Q: What does HSE06 give for the complex formed by a vacancy on the C sublattice and Ge substituting for Si (V_C–Ge_Si) in 4H-SiC (4H crystal, complex on hexagonal (h) silicon and cubic (k) carbon sites, Q = +1, electron spin 1/2, roughly Cs geometry)?
A: The combined contribution of all carbon atoms to the net spin magnetisation is 0.29 electrons, the combined contribution of all germanium atoms to the net spin magnetisation is 0.14 electrons and the combined contribution of all silicon atoms to the net spin magnetisation is 0.56 electrons.